Q: What does EV93 give for a substitutional Sb impurity at the Ti site (SbTi) (site 1 of 2) in Cu2O8Ti3 (C2/m) (1-in-6 replacement) (remark: not the ground state)?
A: The net spin moment of the cell is 2.986 μB and the largest spin moment on one atom is 0.518 μB.

Q: What does PBEsol give for a neutral N vacancy defect (VN) (next to 1 Ge and 3 Zr) in Ge2N8SiZr3 (Imm2) (supercell size: 28 atoms) (remark: doubtful: the moment doesn't fit the electron count, so bands are partly filled on this k-mesh)?
A: The net spin moment of the cell is 0.580 μB and the largest spin moment on one atom is 0.045 μB.

Q: What does r²SCAN give for Sb substituting for Zn in BaZnP2O7 (P-1) (1 in 4)?
A: The net spin moment of the cell is 1 μB and the largest spin moment on one atom is 0.243 μB.

Q: What does AM05 give for a neutral Zr interstitial in SrZrO3 (C2/m) (40-atom cell) (remark: doubtful: the moment doesn't fit the electron count, so bands are partly filled on this k-mesh)?
A: The net spin moment of the cell is 0.728 μB and the largest spin moment on one atom is 0.280 μB.

Q: What does PBEsol give for a substitutional Zn impurity at the Pd site (ZnPd) (4-fold site) in As4FeLa2Pd3 (C222) (1-in-9 replacement) (remark: not the ground state; doubtful)?
A: The net spin moment of the cell is 6.014 μB.

Q: What does rVV10 give for a substitutional Sc impurity at the Cu site (ScCu) in copper(II) metasilicate (Pmma) (8.33% Sc substitution) (remark: not the ground state)?
A: The net spin moment of the cell is 10 μB and the largest spin moment on one atom is 0.637 μB.

Q: What does optB86b-vdW give for a neutral Sc vacancy defect (VSc) (site 1 of 3) in ordered YSc1.5In0.5N3 (Pm) (supercell size: 24 atoms) (remark: doubtful: the moment doesn't fit the electron count, so bands are partly filled on this k-mesh)?
A: The net spin moment of the cell is 0.774 μB and the largest spin moment on one atom is 0.176 μB.

Task: estimate the r²SCAN result for a substitutional W impurity at the Y site (WY) in y-YPS (1-in-8 replacement).
Answer: net spin moment of the cell 3 μB

Task: estimate the WC result for a substitutional Ni impurity at the Fe site (NiFe) in B20 iron monosilicide (1-in-16 replacement).
Answer: net spin moment of the cell 1.929 μB and largest spin moment on one atom 0.302 μB

Q: What does PBEsol+U give for a substitutional Fe impurity at the Mn site (FeMn) in MnO4Ti (I-4m2) (1-in-5 replacement)?
A: The net spin moment of the cell is 16 μB and the largest spin moment on one atom is 3.811 μB.

Q: What does PBEsol give for a substitutional Ir impurity at the Sr site (IrSr) in cubic strontium titanium trioxide (Pm-3m) (1-in-8 replacement) (remark: doubtful: the cell's symmetry or starting geometry may have kept it from a lower structure)?
A: The net spin moment of the cell is 3 μB and the largest spin moment on one atom is 2.316 μB.

Task: estimate the r²SCAN result for a neutral La vacancy defect (VLa) in F5LaZn (C2/c) (supercell size: 28 atoms).
Answer: net spin moment of the cell 3 μB and largest spin moment on one atom 0.355 μB

Task: estimate the LDA result for Ge substituting for Ta in wolframite InTaO4 (P2/c) (1 in 4).
Answer: net spin moment of the cell 0.999 μB and largest spin moment on one atom 0.248 μB

Q: What does r²SCAN give for neutral interstitial Fe (Fe_i) in FeO6RaTe (P312) (supercell size: 27 atoms) (remark: doubtful: the moment doesn't fit the electron count, so bands are partly filled on this k-mesh)?
A: The net spin moment of the cell is 18.28 μB and the largest spin moment on one atom is 3.810 μB.

Q: What does revTPSS give for a substitutional N impurity at the O site (NO) (site 5 of 5) in MgO5TiZr (Cmc21) (10% N substitution)?
A: The net spin moment of the cell is 1 μB and the largest spin moment on one atom is 0.542 μB.

Q: What does r²SCAN give for a neutral Co vacancy in NbCoTe2 (P3m1) (36-atom cell)?
A: The net spin moment of the cell is 0.998 μB and the largest spin moment on one atom is 0.125 μB.

Q: What does r²SCAN give for a substitutional Mn impurity at the Cu site (MnCu) (site 3 of 3) in AlCa2Cu4Ge3 (C222) (1-in-12 replacement) (remark: doubtful)?
A: The net spin moment of the cell is 3.827 μB.

Task: estimate the SCAN0 result for a substitutional Pb impurity at the Al site (PbAl) (site 1 of 2) in ordered In0.6Al0.4P (Cm) (1-in-6 replacement) (remark: doubtful: the k-mesh, or the interpolation on it, may be too coarse).
Answer: net spin moment of the cell 1 μB and largest spin moment on one atom 0.119 μB

Q: What does SOGGA give for a substitutional Br impurity at the S site (BrS) (site 1 of 3) in BeLa3LuS7 (P63) (1-in-14 replacement) (remark: doubtful)?
A: The net spin moment of the cell is 0.498 μB and the largest spin moment on one atom is 0.139 μB.

Task: estimate the r²SCAN result for a neutral K vacancy defect (VK) (site 2 of 2) in Cl6K2SbTl (R3) (supercell size: 30 atoms) (remark: doubtful: the moment doesn't fit the electron count, so bands are partly filled on this k-mesh).
Answer: net spin moment of the cell 0.778 μB and largest spin moment on one atom 0.154 μB

Q: What does LDA give for a substitutional Fe impurity at the Si site (FeSi) (site 2 of 3) in HP2-silicon(IV) sulfide (1-in-12 replacement)?
A: The net spin moment of the cell is 2 μB and the largest spin moment on one atom is 1.469 μB.

Task: estimate the PBEsol result for a substitutional Zn impurity at the Si site (ZnSi) in α-cristobalite silicon(IV) oxide (1-in-8 replacement).
Answer: net spin moment of the cell 2 μB and largest spin moment on one atom 0.293 μB

Q: What does r²SCAN+D4 give for a neutral O vacancy defect (VO) (site 3 of 4) in CuO7Rb4Si2 (P-1) (supercell size: 28 atoms)?
A: The net spin moment of the cell is 2 μB and the largest spin moment on one atom is 0.621 μB.

Task: estimate the HSE06 result for a substitutional Sb impurity at the S site (SbS) in PSU (P4/nmm) (25% Sb substitution).
Answer: net spin moment of the cell 8.248 μB and largest spin moment on one atom 2.119 μB

Task: estimate the SCAN+rVV10 result for a substitutional Ir impurity at the Mg site (IrMg) in rock-salt magnesium selenide (Fm-3m) (1-in-16 replacement).
Answer: net spin moment of the cell 1 μB and largest spin moment on one atom 0.534 μB

Q: What does PBEsol give for a substitutional Ta impurity at the Mo site (TaMo) (site 1 of 2) in ordered Sr0.5Ca0.5MoO4 (I-4m2) (1-in-8 replacement)?
A: The net spin moment of the cell is 1 μB and the largest spin moment on one atom is 0.190 μB.

Q: What does rVV10 give for a substitutional vanadium impurity at the Mo site in Mo2Nb2O11 (R-3m) (1-in-4 replacement)?
A: The net spin moment of the cell is 0.994 μB and the largest spin moment on one atom is 0.143 μB.

Q: What does PBEsol give for the neutral F interstitial (F_i) in tetragonal barium tungsten oxide (supercell size: 24 atoms)?
A: The net spin moment of the cell is 1 μB and the largest spin moment on one atom is 0.457 μB.

Task: estimate the LDA result for N substituting for O (site 5 of 7) in BaH2SiP4O14 (P-1) (3.57% N).
Answer: net spin moment of the cell 1.001 μB and largest spin moment on one atom 0.539 μB

Task: estimate the HSE06 result for a substitutional Au impurity at the Ge site (AuGe) in BrClGe (Pmn21) (1-in-8 replacement) (remark: doubtful).
Answer: net spin moment of the cell 0.000 μB and largest spin moment on one atom 0.000 μB

Task: estimate the LDA result for a substitutional Al impurity at the Sn site (AlSn) in HfS4Sn (P-3m1) (25% Al substitution) (remark: doubtful).
Answer: net spin moment of the cell 0.444 μB and largest spin moment on one atom 0.118 μB

Q: What does PBEsol give for Na substituting for Al in Ca4Al6O13 (I-43m) (1 in 12)?
A: The net spin moment of the cell is 2 μB and the largest spin moment on one atom is 0.299 μB.